DFT (PBEsol) gives the (100) surface plane of tetragonal Al3 Ru4 W1 (I4/mmm, No. 139) (film 8.5 angstroms in thickness) a density of states within about 0.2 eV of the Fermi level of 0.646 states/eV per atom.

hybrid DFT (HSE06) predicts that the (10-10) surface plane of hexagonal Al3 Co1 Sc2 (P6_3/mmc, No. 194) (film 4.5 angstroms in thickness) has a work function of 3.57 eV.

SCAN+rVV10 gives a neutral S vacancy defect (VS) (site 1 of 7) in triclinic S7 Se1 Sn3 Zr1 (P1, No. 1) (24-atom supercell, referenced to the pure elements) (remark: doubtful: it includes the strain energy of another functional's geometry) a formation energy of 1.74 eV.

HSE12 predicts that tetragonal Ca2 Ga1 Ir2 Si1 (P4mm, No. 99) has a density of states within about 0.4 eV of the Fermi level of 0.312 states/eV per atom.

r2SCAN+D3(BJ)-ATM+SOC gives AgCu3 (Imma) a calculated band gap of 0.00 eV.

r2SCAN+D3(BJ) predicts that a neutral interstitial Xe atom (Xe_i) in hexagonal Ag2 Al3 Sr1 (P6/mmm, No. 191) (36-atom host supercell) has a density of states within about 0.4 eV of the Fermi level of 0.273 states/eV per atom.

hybrid DFT (HSE06) gives neutral antisite Te on the Se sublattice (TeSe) (site 2 of 3) in monoclinic Se5 Te1 Y4 (C2/m, No. 12) (30-atom supercell, referenced to the pure elements) (remark: doubtful: it includes the strain energy of another functional's geometry) a formation energy of 0.78 eV.

DFT (PBEsol) predicts that tetragonal Ga1 O4 Rh1 (I4_1md, No. 109) has a bulk modulus of 227 GPa.

DFT (r2SCAN) gives substitutional Zn on the Pd site (ZnPd) in rhombohedral Ba1 Ga1 Ni1 Pd1 (R3m, No. 160) (1-in-8 replacement) a lattice constant a of 4.316 Å, a lattice constant c of 16.70 Å, a mean distance from the doped site to its 6 nearest neighbours of 2.517 Å and a change in volume per atom of 0.305 %.

DFT-LDA predicts that a neutral Si vacancy defect (VSi) (site 2 of 3) in monoclinic C5 Ge1 Si5 Sn1 (P2, No. 3) (24-atom supercell, referenced to the pure elements) (remark: doubtful: it includes the strain energy of another functional's geometry) has a formation energy of 2.41 eV.

DFT (PBEsol) predicts that LaLu7Si8O28 (P1) has a bulk modulus of 159 GPa.

DFT (r2SCAN) predicts that substitutional Ca on the Nb site (CaNb) in A15 Nb3Si (1-in-24 replacement) has a substitution energy of 2.42 eV.